r2SCAN+rVV10 with HSE06 band edges run on P63/mmc Zr(10-10) on P63mc GaN(10-10) (remark: this method failed a lab check: a barrier's change between two metals on one substrate) finished: E_c − E_F at the interface = 1.16 eV, E_F − E_v at the interface = 2.04 eV
DFT-r2SCAN run on KPaN2 (space group #166) finished: cell volume per atom = 17.9 Å³/atom
r2SCAN+rVV10 run on Ag3Sn(100) [Pmmn]/AlGaN2(010) [Pmc21] [wurtzite (10-10)] interface finished: shortest interatomic distance across the interface = 2.18 angstrom, interface dipole = -0.0855 eV
r2SCAN+rVV10 run on RbBr(100) [Fm-3m]/InOF(011) [Fddd] interface finished: work of separation (WoS) = 0.616 J m-2, shortest interatomic distance across the interface = 2.61 angstrom, interface dipole = -1.43 eV
r2SCAN+rVV10 run on Tl2BeIn4F8 (space group P-4n2) finished: cell volume per atom = 21.0 Å³/atom
HSE06 with r2SCAN's spin-orbit shift run on ZnPS3 on MoO3 (remark: unreliable, as it has next to no gap) finished: calculated energy gap of the bottom layer = 3.04 eV, calculated energy gap of the top layer = 3.43 eV
r2SCAN+rVV10 run on BeTe(110) [F-43m]/Ga2Se3(010) [Cc] interface, lattice match 2 finished: work of separation (WoS) = 0.196 J m-2, shortest interatomic distance across the interface = 2.25 angstrom, interface dipole = 0.0542 eV
r2SCAN+rVV10 run on Im-3m Cs(110) on C2/m CuAl(11-2) finished: work of separation (WoS) = 0.878 J m-2, shortest interatomic distance across the interface = 3.37 angstrom, Φ(film) − Φ(substrate) = -2.16 eV
DFT-r2SCAN run on tetragonal double perovskite Sr2GaSbO6 finished: ΔE_f = -2.47 eV/atom
r2SCAN+rVV10 run on InSeS (space group P21/c) finished: net magnetic moment μ = 0.00 Bohr magnetons per atom
r2SCAN+rVV10 run on Fm-3m Co2MnSi(110) on Pnma SrSnO3(001) (remark: this method failed a lab check: work of separation) finished: work of separation (WoS) = 2.05 J m-2
r2SCAN+rVV10 run on Ar(100) [Fm-3m]/Al2O3(100) [C2/m] interface finished: work of separation (WoS) = 0.148 J m-2, shortest interatomic distance across the interface = 3.36 angstrom, interface dipole = -0.0967 eV
r2SCAN+rVV10 with HSE06 band edges run on Ge(111) [Fd-3m]/La2O3(0001) [P-3m1] heterostructure finished: valence band offset ΔE_v (positive if lower in the substrate) = 1.73 eV, conduction band offset ΔE_c (positive if lower in the substrate) = -2.87 eV
DFT-HSE06 run on TeO3 (space group #63), carriers: electrons finished: m_e* (HSE06, lightest direction) = 0.46 mₑ, HSE06 conduction-band effective mass in the heavy-mass direction = 0.67 mₑ, assured HSE06 electron DOS effective mass = 0.57 mₑ, N_v*K* (electrons, HSE06) = 1, assured N_v*K* for electrons (HSE06) = 1, smallest HSE06-calculated vertical energy difference between the electron band and the next band near the CB edge = 2.16 eV
HSE06 + spin-orbit coupling run on InGaAs (In content 56.25%)/In0.125Al0.8125Ga0.0625As0.5Sb0.5 on In0.625Al0.375As(001) finished: conduction band offset ΔE_c (positive if lower in the first layer) = 1.00 eV, valence band offset ΔE_v (positive if lower in the second layer) = -0.0191 eV, calculated energy gap of the first layer = 0.540 eV, calculated energy gap of the second layer = 1.52 eV
r2SCAN+rVV10 with HSE06 band edges run on RuAl(110) on ZrO2(110) (polar orthorhombic hafnia structure) finished: E_c − E_F at the interface = 2.01 eV
DFT-r2SCAN run on Na3CuTa4O12 (120) surface (space group #6) finished: E_surf = 1.11 J m-2
HSE06 + spin-orbit coupling run on GeSn (Sn content 12.5%)/SiSn (Sn content 3.125%) on Si0.375Ge0.625(001) finished: conduction band offset ΔE_c (positive if lower in the first layer) = -0.516 eV, valence band offset ΔE_v (positive if lower in the second layer) = 0.938 eV, calculated energy gap of the second layer = 0.743 eV
r2SCAN+rVV10 run on CaF2(110) [Fm-3m]/TeO3(01-12) [R-3c] interface, lattice match 3 finished: work of separation (WoS) = 0.400 J m-2, shortest interatomic distance across the interface = 2.35 angstrom, interface dipole = -0.910 eV
r2SCAN+rVV10 with HSE06 band edges run on I4/mmm Gd2BiO2(001) on Fm-3m NaCl(100), fit 2 (remark: this method failed a lab check: a barrier's change between two metals on one substrate; 4f levels left out) finished: E_c − E_F at the interface = 3.99 eV, E_F − E_v at the interface = 2.70 eV
r2SCAN+rVV10 run on NaCl(110) [Fm-3m]/Ag3PS4(100) [Pmn21] interface finished: work of separation (WoS) = 0.341 J m-2, shortest interatomic distance across the interface = 2.51 angstrom, interface dipole = -0.335 eV
r2SCAN+rVV10 run on MgInIO6 (space group P321) finished: shear modulus = 72 GPa, Young's modulus (Y) = 186 GPa
DFT-r2SCAN run on SiGe(110)–BaSi6 interface finished: γ_int = 0.282 J m-2
DFT-r2SCAN run on CsBeP (space group #194) finished: net magnetic moment μ = 0.00 Bohr magnetons per atom
r2SCAN+rVV10 run on NaErS2(10-14) [R-3m]/LiF(100) [Fm-3m] interface finished: work of separation (WoS) = 0.425 J m-2, shortest interatomic distance across the interface = 2.38 angstrom, interface dipole = 1.36 eV
HSE06 + spin-orbit coupling run on GaSb/InAlAs (In content 12.5%) on In0.5625Al0.4375As(001) finished: conduction band offset ΔE_c (positive if lower in the first layer) = -0.196 eV, valence band offset ΔE_v (positive if lower in the second layer) = 1.19 eV, calculated energy gap of the first layer = 0.661 eV, calculated energy gap of the second layer = 1.65 eV
r2SCAN+rVV10 run on Ti2GaC(0001) [P63/mmc]/InF3(0001) [R-3c] interface finished: shortest interatomic distance across the interface = 2.10 angstrom, interface dipole = -1.02 eV
r2SCAN+rVV10 run on ZnS(110) [F-43m]/BeSe(110) [F-43m] interface finished: work of separation (WoS) = 1.49 J m-2, shortest interatomic distance across the interface = 2.08 angstrom, interface dipole = -0.154 eV
r2SCAN+rVV10 with HSE06 band edges run on film of Mo(110) on HfO2(001) (baddeleyite type) finished: E_c − E_F at the interface = 1.54 eV
r2SCAN+rVV10 with HSE06 band edges run on F-43m ZnSe(110) on Pnma LaScO3(100) finished: valence band offset ΔE_v (positive if lower in the substrate) = 2.14 eV, conduction band offset ΔE_c (positive if lower in the substrate) = -1.36 eV
r2SCAN+rVV10 run on Ta2C(10-10) [P-3m1]/InN(10-10) [P63mc] interface, lattice match 2 finished: shortest interatomic distance across the interface = 2.00 angstrom, interface dipole = -0.173 eV
r2SCAN+rVV10 run on YTaN2 (space group #194), partner: Mg(0001) finished: W_ad on Mg(0001) (r²SCAN+rVV10) = 1.42 J m-2, wetting ratio W_ad/2γ with Mg(0001) (r²SCAN+rVV10) = 1.00, γ_int with Mg(0001) (r²SCAN+rVV10) = 2.14 J m-2